First-principles data

(001)-oriented monoclinic Ca$_2$FeN$_2$ surface [C2/m, no. 12], 16.9 Å film by DFT (PBEsol) (remark: not the ground state) -> workfunction 1.70 eV
(110)-oriented tetragonal Fe$_2$Al surface [I4$_1$/amd, no. 141], 6.3 Å film by HSE06 hybrid DFT -> workfunction 4.06 eV